| compound | symmetry | system | theory | remark | result |
|---|---|---|---|---|---|
| Ta-Al compound Ta₆Al₇ | #166 | - | PET-OMat-S (machine-learned potential) | without LO-TO splitting | maximum zone-center phonon frequency (no LO-TO splitting) 509 cm-1 |
| Ti4O5 | I4/m | +2% biaxial strain in the (001) plane | MS0 | - | N(E) within ~0.2 eV of E_F 0.491 states/eV per atom |
| Ti-Ni-In compound Ti₂Ni₂In | #127 | - | LDA | doubtful: it includes the strain energy of another functional's geometry | formation energy per atom -0.5 eV per atom |
| lutetium lithium oxide (LuLiO₂) | #194 | - | MACE-MPA-0 (machine-learned potential) | - | Voigt–Reuss–Hill shear modulus 24.90 GPa; Hill-averaged Young's modulus 69.18 GPa; second-order elastic constant C11 185.4 GPa; second-order elastic constant C12 56.40 GPa; second-order elastic constant C13 48.36 GPa; second-order elastic constant C33 270.1 GPa |
| lithium ruthenium bismuth oxide (LiRuBi₂O₆) | #146 | - | AM05 | not the ground state | largest atomic spin magnetic moment 1.168 μB |
| La-Mg-In compound La₄MgIn₃ | #166 | - | rev-vdW-DF2 | - | formation energy per atom -0.4 eV per atom |
| vanadium digermanide (VGe₂) | #139 | - | PET-OMAD-S (machine-learned potential) | - | Voigt–Reuss–Hill shear modulus 99.64 GPa; Hill-averaged Young's modulus 241.3 GPa; second-order elastic constant C11 213.0 GPa; second-order elastic constant C12 124.8 GPa; second-order elastic constant C13 73.12 GPa; second-order elastic constant C33 284.0 GPa |
| hafnium tantalum telluride (HfTa₂Te₆) | #12 | - | LDA | doubtful: it includes the strain energy of another functional's geometry | formation energy per atom -0.5 eV per atom |
| YBi₂S₄I | #12 | - | PBEsol | - | mass per unit volume 6.260 g/cm³; average nearest-neighbor distance 2.780 Å; a-axis lattice constant 12.95 Å; b-axis length 3.974 Å; c-axis length 8.532 Å; cell angle beta (conventional cell) 113.0 deg |
| Al₂Ga₅P₅Sb₂ | #160 | - | HSE06 | - | calculated direct gap E_g,dir 0.521 eV |
| Fe-Mn compound Fe₃Mn | #10 | - | BEEF-vdW | without LO-TO splitting | maximum zone-center phonon frequency (no LO-TO splitting) 318 cm-1 |
| OsS₂Br₁₂ | #12 | - | rMS-RPBEl | - | largest atomic spin magnetic moment 1.421 μB |
| Ga₄In₂TeS₃Se₂ | #8 | under +4.5% shear between [010] and [001] | GLLB-SC | - | effective mass of electrons 0.30 m_0 |
| MgRh4Al3 | I4/mmm | - | PET-MAD-S 1.6 (machine-learned potential) | - | v_t (polycrystal) 3.723 km s⁻¹; Debye temperature derived from elastic moduli 515.7 K |
| Sr-Ni-Au-Al compound Sr₂NiAuAl₄ | #38 | - | MACE-MPA-0 (machine-learned potential) | - | Voigt–Reuss–Hill shear modulus 34.27 GPa; Hill-averaged Young's modulus 85.54 GPa; ν (Hill average) 0.248; longitudinal wave velocity of the polycrystalline aggregate 4.487 km s⁻¹; v_t (polycrystal) 2.597 km s⁻¹; Debye temperature derived from elastic moduli 306.2 K |
| Ni-Cu-Ga compound Ni₃Cu₃Ga₂ | #47 | -3% (010) biaxial strain | r2SCAN | - | N(E) within ~0.2 eV of E_F 0.374 states/eV per atom; strain energy 17.75 meV/atom; average in-plane normal stress (+ tensile, − compressive) -8.728 GPa |